Simulation summary

The band of the Si-O stretch of OH bonded to Si (one mode per cell) at the reacting site before the step O-HfCl(OH)2* + H2O → O-Hf(OH)3* + HCl (earlier: HfCl4 binds at O-H and loses Cl as HCl, then H2O replaces the grafted group's Cl with OH, releasing HCl (twice)) on SiO₂(101) (α-cristobalite, 4.9 single silanols/nm²) (computational cell 1.6 nm² in area) was studied in DFT-PBEsol (remark: such values missed their lab check in r2SCAN+rVV10), where its harmonic vibrational frequency equals 941 cm^-1.
The band of the Si-H stretch of SiH bonded to three Si (3 modes per cell) beside the reacting site before the step SiHCl3(g) → SiCl3* + H* (at two bonded surface atoms (bare Si and bare Si)) on otherwise H-covered Si(110) (1.3 nm² cell) was studied in rev-vdW-DF2, where its intensity-weighted average harmonic wavenumber equals 2061 cm^-1.
Within rev-vdW-DF2, the band of the O-H stretch of hydrogen-bonded OH bonded to two Al (3 modes per cell) at the reacting site after the step O-H* + SiCl4 → O-SiCl3* + HCl on surface-hydroxylated α-Al₂O₃(0001) with bridge-bonded OH at an areal density of 15.3 nm⁻² (computational cell 1.4 nm² in area) (remark: such values missed their lab check in r2SCAN+rVV10; the product may have lower forms) is found to have an intensity-weighted average harmonic wavenumber of 3650 cm^-1.